{"formula": "PaPtSi", "sg": "P-3m1, trigonal", "xc": "r²SCAN", "magnetic moment [μB/atom]": 0.00}
{"formula": "Rb2Mn(SO4)F3", "sg": "P21/c", "xc": "r²SCAN+U+rVV10", "formation energy [eV/atom]": -2.41}
{"formula": "Cs6Cu4O9", "sg": "Cm, monoclinic", "xc": "r²SCAN", "density [g/cm³]": 4.24, "energy above competing phases [meV/atom]": 82, "cohesive energy [eV/atom]": 3.47}
{"formula": "BaSi2O2N2", "sg": "Cmc21, orthorhombic", "xc": "r²SCAN+rVV10", "bulk modulus [GPa]": 110}
{"formula": "Cs3Rb2Au5", "sg": "C2/m, monoclinic", "xc": "GGA-PBE", "formation energy [eV/atom]": -0.25}
{"formula": "K2Na8O5", "sg": "C2/m, monoclinic", "case": "metal: Na", "xc": "r²SCAN", "reduction limit against Na [V]": 0.28, "capacity for Na of the first step of reduction [mAh/g]": 157, "oxidation limit against Na [V]": 1.42, "capacity for Na of the first step of oxidation [mAh/g]": 157}
{"formula": "CsBe2Br2F3", "sg": "P-3m1", "xc": "HSE", "calculated least direct gap [eV]": 6.13, "density [g/cm³]": 2.87, "energy above competing phases [meV/atom]": 33}
{"formula": "ZnMn2OF4", "sg": "Imm2, orthorhombic", "xc": "r²SCAN+U", "density [g/cm³]": 4.49, "energy above competing phases [meV/atom]": 47}